Calculated properties

We ran DD-PBE0 on HSE06 geometries on Ti on Hf's site next to Zr on Hf's site in monoclinic HfO2 (P21/c) (charge -1, spin 1/2, about C1 symmetry, nucleus: Ti with 7 O at 2.03 to 2.32 Å, part of the defect and with the most spin) (remark: transition-metal guests' couplings missed their lab check; the orbital term is left out, and may be large) and found that its A_dip(⁴⁷Ti) (A∥ = A_iso + 2A_dip) is 16.9 MHz.